r²SCAN run on hexagonal GaN, Li_Ga–In_Ga center, charge -2, Cs symmetry, local vibrational mode: the 9th highest of 9, in a phonon gap (remark: its lab check passed, but had no case like this) finished: isotope shift of the harmonic wavenumber (⁶Li in place of ⁷Li at the defect's Li) = 7.6 cm-1, isotope shift of the harmonic wavenumber (¹⁵N in place of ¹⁴N at an N 2.02 Å from the defect's Li) = -4.0 cm-1